Computed values

Within RPBE, the Σ67 (337)[1-10] symmetric tilt grain boundary in rock-salt TiN (remark: not checked against measurements) is found to have a grain boundary energy of 2.287 J/m².

Within RPBE, the asymmetric 21.8° grain boundary (1 -5 3)/(1 -17 5) (Σ21) in fcc Al (remark: not checked against measurements; sensitive to the k-points) is found to have a grain boundary energy of 0.42 J/m².

the (11-20) twin boundary in WC-type MoP was studied in DFT-r2SCAN (remark: not checked against measurements), where its grain boundary energy equals 0.952 J/m² and its excess volume per area equals 0.46 Å.

the Σ93 (825)[11-2] symmetric tilt grain boundary in fcc Ir was studied in DFT-r2SCAN (remark: this method missed its lab check), where its grain boundary energy equals 1.845 J/m² and its excess volume per area equals 0.36 Å.